Calculated properties

r²SCAN predicts that TaWAs4 [Cm] has a width of the hyperbolic energy window of 0.10 eV, a C*ab of 0.00, a color coordinate L* of 74, a redness (a*) of 0.00, a colour coordinate b* of 0.00 and a minimum plasma energy over polarizations of 2.56 eV.

r²SCAN predicts that Ca4In3Ge4 [C2/m] has a width of the hyperbolic energy window of 0.00 eV, a C*ab of 3, a color coordinate L* of 78, a redness (a*) of 1, a colour coordinate b* of -3 and a minimum plasma energy over polarizations of 2.37 eV.

r²SCAN gives LiNiAs [R-3m] a width of the hyperbolic energy window of 0.16 eV, a C*ab of 8, a color coordinate L* of 79, a redness (a*) of -3, a colour coordinate b* of 8 and a minimum plasma energy over polarizations of 2.92 eV.

r²SCAN predicts that CaBe2Ge2 [P4/nmm] has a width of the hyperbolic energy window of 0.33 eV, a C*ab of 3, a color coordinate L* of 69, a redness (a*) of 0.00, a colour coordinate b* of -3 and a minimum plasma energy over polarizations of 1.84 eV.